We ran r2SCAN+rVV10 on Pt(MeCp)Me3 adsorbed on Ge(100)-(2×1), with one OH and one H on each dimer, and every OH on the same side of the row (coverage 0.78 per nm², intact) and found that its shortest nonbonded distance from adsorbate Pt to surface H is 2.50 Å and its largest change in Pt-C bond length on adsorption is -0.015 Å.